Calculated properties

the surface step AlH(CH3)I* → AlHI* + CH3* on aluminum/copper-terminated η2-CuAl(001), cell axes b < c < a was studied in r²SCAN+rVV10//rev-vdW-DF2 (remark: the same calculation in rev-vdW-DF2 missed its lab check), where its activation energy (Ea) relative to the adsorbed reactant state equals 0.93 eV and its TS energy vs. gas-phase reactant equals -1.42 eV. SiF2CH3* dissociation to CH3* and SiF2* on the mixed Ni/Si termination of NiSi(010) (b < a < c setting) was studied in RPBE//rev-vdW-DF2, where its activation energy (Ea) relative to the adsorbed reactant state equals 1.08 eV. the reaction Rh(acac)(cod)* → Rh(acac)* + cod* on Rh(211) precovered with 1.1 acac per nm² (1.78 nm² cell, acac: acetylacetonate, cod: 1,5-cyclooctadiene) was studied in optB88-vdW//rev-vdW-DF2 (remark: the same calculation in rev-vdW-DF2 missed its lab check on clean surfaces' barriers; the barrier may be far too high, as the path may not begin at the reactant's lowest pose; close to its periodic image, so may depend on the cell's size; DFT didn't follow the whole path), where its activation energy (Ea) relative to the adsorbed reactant state equals 1.03 eV and its TS energy vs. gas-phase reactant equals -2.53 eV. Within optB88-vdW//rev-vdW-DF2, the reaction Al(C2H5)Br* → Al(C2H5)* + Br* on Al-terminated D023-ZrAl3(110) (remark: the same calculation in rev-vdW-DF2 missed its lab check) is found to have an activation energy (Ea) relative to the adsorbed reactant state of 0.08 eV.